| Formula | Case | Method | Remark | IR intensity per cell from the dynamic dipole normal to the surface [km/mol] |
|---|---|---|---|---|
| hydroxylated α-cristobalite SiO2(101) (single silanols, 4.9 OH/nm²) | band of the Si-O stretch of OH bonded to Si (2 modes per cell) at the reacting site before the step O-Ru(EtCp)* + N2H4 → O-Ru(NHNH2)* + EtCpH (earlier: Ru(EtCp)(dmpd) binds at O-H and loses dmpd as Hdmpd; dmpd = 2,4-dimethylpentadienyl), in-plane cell area of 1.6 nm² | PBEsol | not checked against measurements; another conformer than in r2SCAN+rVV10 | 89 |
| H-terminated Si(100)-(2×1) (one H per dimer atom) | band of the skeletal bend at CH bonded to two C and Hf (mixed with the antisymmetric Hf-C stretch of CH bonded to two C and Hf; skeletal bend at C bonded to three C and Hf; the 3rd highest in wavenumber of 3 such; one mode per cell) at the reacting site after the step Si-H* + Hf(MeCp)2Me(OMe) → Si-Hf(MeCp)2(OMe)* + CH4, in-plane cell area of 1.2 nm² | rev-vdW-DF2 | not checked against measurements; the product may have lower forms | 0.1 |
| β-Si3N4(0001) with 6.0 NH2 and 6.0 NH per nm² | band of the rock of NH2 bonded to Si (one mode per cell) at the reacting site after the step N-H* + HfCl4 → N-HfCl3* + HCl, 1.5 nm² cell | PBEsol | not checked against measurements; the product may have lower forms; less sure, as it couples to atoms that were held | 4.3 |
| hydroxylated m-HfO2(-111) surface (OH coverage: 2.3 nm⁻² terminal, 2.3 nm⁻² bridging) | band of the bend of OH bonded to Hf and In (the higher in wavenumber of 2 such; one mode per cell) at the reacting site after the step O-H* + InMe3 → O-InMe2* + CH4, in-plane cell area of 1.3 nm² | rev-vdW-DF2 | not checked against measurements; the product may have lower forms | 45 |